Simulation summary

r2SCAN-D4//ωB97X-D3(BJ) run on the gas-phase ion-pair formation e⁻ + NiMe2(tmeda) → NiMe(tmeda)⁺ + CH3⁻ + e⁻, tmeda: tetramethylethylenediamine (remark: not checked against measurements) finished: thermochemical threshold energy at 0 K = 7.43 eV